Calculated properties

[HSE] tetragonal TiNb in I4/mmm, tetragonal, neutral Ti-on-Nb antisite defect (site 2 of 2), 32-atom simulation cell: DOS within ~0.4 eV of E_F = 1.195 states/eV per atom
[MVS] tetragonal W5Ge4Si6 in I4mm, tetragonal, substitutional Mo on the W site (next to 4 Ge and 6 Si), doped with 20% molybdenum: DOS within ~0.4 eV of E_F = 0.128 states/eV per atom
[HSE03] Ti4RhAl3 in P1: DOS within ~0.4 eV of E_F = 0.659 states/eV per atom
[r²SCAN] Nb6MoRu in I4/mmm, Au substituting for Ru, 1 in 4: DOS within ~0.4 eV of E_F = 0.709 states/eV per atom
[HSE] monoclinic Mo3ScCo8 in C2, monoclinic, two solute atoms far from each other: DOS within ~0.4 eV of E_F = 0.437 states/eV per atom, degree of spin polarisation around E_F = 18.69 %, total spin moment m_s of the cell = 29.38 μB, largest local magnetic moment (spin contribution) = 2.247 μB
[r²SCAN+D3(BJ)] trigonal HfSnS2Te2 in P3m1, trigonal, neutral S vacancy (next to 3 Hf), 24-atom simulation cell: DOS within ~0.4 eV of E_F = 0.347 states/eV per atom
[rVV10] trigonal TiPt2SSe5 in P3m1, trigonal, substitutional Sb on the S site, 1 out of 4: DOS within ~0.4 eV of E_F = 0.377 states/eV per atom
[HSE] Y2Ni4CuAs3 in P-4m2, neutral Y interstitial, 30-atom cell: DOS within ~0.4 eV of E_F = 0.327 states/eV per atom